Formula & Space group & System & Method & Remark & Result & experiment \\
\hline
MnScAsO & P4/nmm & point defect $\mathrm{Cd_{Sc}}$, sublattice concentration 1/8 & r²SCAN & - & density of states within about 0.4 eV of the Fermi energy 0.443 states/eV per atom; spin polarization ratio near the Fermi energy -4.01 %; net spin magnetization integrated over the cell 16.89 Bohr magnetons; highest spin magnetic moment among all atomic sites 2.448 Bohr magnetons & - \\
Co4GaSe8 & I-4m2 & - & r2SCAN+rVV10 & - & density of states within about 0.4 eV of the Fermi energy 0.512 states/eV per atom & - \\
Cu$_4$AgGd & F$\bar{4}$3m & point defect $\mathrm{Li_{Cu}}$, sublattice concentration 1/16 & PBEsol+SOC & - & density of states within about 0.4 eV of the Fermi energy 0.503 states/eV per atom; net spin magnetization integrated over the cell 28.57 Bohr magnetons; highest spin magnetic moment among all atomic sites 6.786 Bohr magnetons; maximum absolute site-resolved orbital moment m$_{orb}$ 0.036 Bohr magnetons & - \\
MnHf$_6$As$_2$ & P31m & - & HSE & - & density of states within about 0.4 eV of the Fermi energy 0.432 states/eV per atom; spin polarization ratio near the Fermi energy -5.77 %; highest spin magnetic moment among all atomic sites 2.936 Bohr magnetons & - \\
V$_3$TiO$_8$ & C222 & - & r²SCAN & - & density of states within about 0.4 eV of the Fermi energy 0.452 states/eV per atom; spin polarization ratio near the Fermi energy 99.77 %; highest spin magnetic moment among all atomic sites 1.153 Bohr magnetons & - \\
MnFeAs & P-62m & - & r²SCAN & - & density of states within about 0.4 eV of the Fermi energy 0.410 states/eV per atom; spin polarization ratio near the Fermi energy 14.35 %; highest spin magnetic moment among all atomic sites 3.502 Bohr magnetons & MnFeAs (P4/nmm): ordered moment = 3.6 μB (for Mn, neutron diffraction) \\
In$_5$Zn$_2$Zr$_4$ & P2/m & - & HSE & - & density of states within about 0.4 eV of the Fermi energy 0.296 states/eV per atom & - \\
Pd$_4$MgSr$_2$Sb$_3$ & P$\bar{4}$m2 & point defect $\mathrm{Bi_{Sb}}$ (5-fold site), doped with 16.7% bismuth & r²SCAN & - & density of states within about 0.4 eV of the Fermi energy 0.409 states/eV per atom & - \\
Pt$_3$TaS$_4$Se$_4$ & P3m1 & point defect $\mathrm{I_{S}}$ (site 4 of 4), sublattice concentration 1/12 & HSE06+D3(BJ) & - & density of states within about 0.4 eV of the Fermi energy 0.151 states/eV per atom & - \\
La5As4Bi & R-3m & neutral La vacancy (site 1 of 3), 40-atom cell & DFT-LDA & - & density of states within about 0.4 eV of the Fermi energy 0.470 states/eV per atom & - \\
MnTlCs$_2$Cl$_6$ & Fm$\bar{3}$m & neutral point defect $\mathrm{Vac_{Cl}}$, 40-atom supercell & r2SCAN+rVV10 & - & density of states within about 0.4 eV of the Fermi energy 0.130 states/eV per atom; spin polarization ratio near the Fermi energy 92.59 %; net spin magnetization integrated over the cell 17 Bohr magnetons; highest spin magnetic moment among all atomic sites 4.269 Bohr magnetons & - \\
Co$_3$Si & P6$_3$/mmc & point defect $\mathrm{Mg_{Si}}$, sublattice concentration 1/6 & HSE & doubtful: the cells may be in different spin or electronic states, so their differences needn't come from the stated change & density of states within about 0.4 eV of the Fermi energy 0.294 states/eV per atom & - \\
Mg14InBi & P-6m2 & - & GGA-PBEsol & - & density of states within about 0.4 eV of the Fermi energy 0.425 states/eV per atom & - \\
orthorhombic Cu2GeSe3 & Imm2 & Si substituting for Cu, 1 in 10 & GGA-PBEsol & doubtful: it relaxed to a cell whose proportions differ from the given one's by over 8% & density of states within about 0.4 eV of the Fermi energy 0.213 states/eV per atom & - \\
SnAlPt$_5$ & P4/mmm & neutral point defect $\mathrm{Pt_{Sn}}$, 28-atom supercell & GGA-PBEsol & - & density of states within about 0.4 eV of the Fermi energy 0.664 states/eV per atom & - \\
Ni$_4$CoFe$_5$ & P4/mmm & point defect $\mathrm{Li_{Ni}}$ (site 2 of 2), doped with 12.5% lithium & r²SCAN & - & density of states within about 0.4 eV of the Fermi energy 0.659 states/eV per atom; spin polarization ratio near the Fermi energy -60.52 %; net spin magnetization integrated over the cell 35.74 Bohr magnetons; highest spin magnetic moment among all atomic sites 2.863 Bohr magnetons & - \\
Al$_3$Cu$_7$Ru$_2$ & P3m1 & neutral point defect $\mathrm{Vac_{Cu}}$ (next to 4 Al, 7 Cu and 3 Ru), 36-atom supercell & HSE & - & density of states within about 0.4 eV of the Fermi energy 0.305 states/eV per atom & - \\
Sn$_4$InPd$_3$Sr$_2$ & P$\bar{4}$m2 & neutral point defect $\mathrm{Vac_{Sn}}$ (site 1 of 3), 30-atom supercell & HSE & - & density of states within about 0.4 eV of the Fermi energy 0.401 states/eV per atom & - \\
NpTe & Pm-3m & Se substituting for Te, 1 in 16 & DFT-LDA & - & density of states within about 0.4 eV of the Fermi energy 3.104 states/eV per atom; spin polarization ratio near the Fermi energy 84.46 %; net spin magnetization integrated over the cell 74 Bohr magnetons; highest spin magnetic moment among all atomic sites 4.001 Bohr magnetons & - \\
SnAl$_2$La$_5$ & I4/mcm & neutral point defect $\mathrm{Al_{Sn}}$, 32-atom supercell & BEEF-vdW & - & density of states within about 0.4 eV of the Fermi energy 1.216 states/eV per atom & - \\
SnSc$_3$N$_2$ & P6$_3$/mmc & - & DFT-LDA & - & density of states within about 0.4 eV of the Fermi energy 0.258 states/eV per atom & - \\
PdRhFe$_2$ & P4/mmm & - & HSE12 & - & density of states within about 0.4 eV of the Fermi energy 0.357 states/eV per atom; highest spin magnetic moment among all atomic sites 3.734 Bohr magnetons & - \\
Ag2TeSe4 & Pbam & - & HSE & - & density of states within about 0.4 eV of the Fermi energy 0.356 states/eV per atom & - \\
MoNbSe$_4$ & R3m & neutral point defect $\mathrm{Nb_{i}}$, 24-atom supercell & rev-vdW-DF2 & doubtful: the average over energy may be far from the value at the Fermi level itself, and can even change the other way & density of states within about 0.4 eV of the Fermi energy 0.443 states/eV per atom & - \\
Fe5CoGe6 & P2/m & Sn substituting for Ge (next to 2 Co and 4 Fe), 1 in 12 & HISS & - & density of states within about 0.4 eV of the Fermi energy 0.277 states/eV per atom; spin polarization ratio near the Fermi energy 3.42 %; net spin magnetization integrated over the cell 31.2 Bohr magnetons; highest spin magnetic moment among all atomic sites 3.054 Bohr magnetons & - \\
CdZn$_2$Co$_6$Si$_3$ & Cmmm & - & GGA-PBEsol & doubtful: it relaxed to a cell whose proportions differ from the given one's by over 8% & density of states within about 0.4 eV of the Fermi energy 0.588 states/eV per atom; polycrystalline shear modulus in the Voigt-Reuss-Hill approximation 97.23 GPa; Young's modulus E in the Hill approximation 250.0 GPa; highest zone-center phonon frequency of the computed cell 411.2 cm⁻¹; enthalpy of mixing ΔH$_{mix}$ from the P4/mmm end members Co$_2$ZnSi and Co$_2$CdSi 16.93 meV atom⁻¹; Poisson's ratio from the Hill-averaged bulk and shear moduli 0.286 & - \\
KGaTe2 & C2/m & - & DFT-LDA & - & density of states within about 0.4 eV of the Fermi energy 0.396 states/eV per atom & - \\
SnW$_2$NbS$_8$ & P3m1 & - & HSE & - & density of states within about 0.4 eV of the Fermi energy 0.195 states/eV per atom & - \\
Bi$_3$Au$_3$Ba & P6$_3$/m & - & HSE & - & density of states within about 0.4 eV of the Fermi energy 0.305 states/eV per atom & - \\
La$_4$Ba$_2$As$_3$N$_2$ & I4/mmm & - & GGA-PBEsol & - & density of states within about 0.4 eV of the Fermi energy 0.265 states/eV per atom; polycrystalline shear modulus in the Voigt-Reuss-Hill approximation 28.12 GPa; Young's modulus E in the Hill approximation 72.66 GPa; C$_{11}$ 111.1 GPa; C$_{12}$ 54.54 GPa; C$_{13}$ 27.44 GPa & - \\
GeSi$_6$C$_6$Sn & Cm & - & HSE & - & density of states within about 0.4 eV of the Fermi energy 0.067 states/eV per atom & - \\
Y3ZrAs4 & Cmmm & Sb substituting for As (next to 4 Y and 2 Zr), 1 in 16 & HISS & - & density of states within about 0.4 eV of the Fermi energy 0.202 states/eV per atom & - \\